Q: What does r2SCAN meta-GGA give for iridium monoboride (P4/nmm, no. 129)?
A: The density of states within about 0.2 eV of the Fermi level is 0.290 states/eV per atom, the mean Fermi velocity is 5.829 10⁵ m/s, the Drude plasma energy (mean over directions) is 5.218 eV, the Drude plasma energy (in the basal plane) is 5.916 eV, the Drude plasma energy (along c) is 3.421 eV and the resistivity times mean free path, ρλ (mean over directions) is 11.65 10⁻¹⁶ Ω m².

Q: What does MS-B86bl give for Cs4TlCl5 (I4, no. 79) (+1.2% strain applied along the [100] axis)?
A: The calculated band gap is 4.69 eV.

Task: estimate the WC result for Cd6Ga2N (Fm-3m, no. 225).
Answer: calculated band gap 0.00 eV

Q: What does DFT (PBEsol) give for Al3BNP3 (Cm, no. 8) (at 6 GPa) (remark: without LO-TO splitting)?
A: The highest zone-center phonon frequency is 761 cm-1.